Computed values

BiSbSe2Te (#8); optB86b-vdW (remark: doubtful: it includes the strain energy of another functional's geometry); alloy formation enthalpy from the R3m parent compounds Sb2Se2Te and Bi2Se2Te: 2.072 meV per atom